Compound & Space group & Case & Theory & Remark & Result \\
\hline
HfN & Fm$\bar{3}$m & C bound to the Hf vacancy, C coordinated by 1 N, host N off-site, including the vacancy formation energy, C supplied by CH$_{4}$ with H$_{2}$ given off, μ_Hf of elemental Hf & PBEsol on rescaled r²SCAN geometries & not checked against measurements & energy of solution ΔE$_{sol}$ (ZPE not included) 6.95 eV; impurity solution energy after r2SCAN zero-point correction 6.45 eV \\
WSi$_{2}$ & I4/mmm & Sb in an interstitial position & optB86b-vdW on r²SCAN geometries & not checked against measurements; may not be converged with the cell's size; it pushes an atom of Si off its site & solution energy of Sb relative to bulk Sb 8.45 eV \\
interstitial Ge in organosilicate glass (SiCOH), CH3/Si = 1/3 & - & charge state +2, E$_{F}$ at midgap, averaged over the lowest-energy site of each cell & r2SCAN meta-GGA & not checked against measurements; the glass is a bond-switching model & solution energy relative to bulk Ge 4.61 eV; solution energy relative to a free Ge atom 0.73 eV \\
TiC & Fm$\bar{3}$m & Sb incorporated on the C sublattice, element-rich limits at μ$_{i}$ = μ$_{i}$(pure element) or where a vacancy formation energy reaches zero, other compounds neglected & RPBE on r²SCAN geometries & not checked against measurements & defect formation energy of dissolved Sb, Ti-rich chemical potentials, bulk Sb reference 5.82 eV; defect formation energy of dissolved Sb, C-rich chemical potentials, bulk Sb reference 6.32 eV \\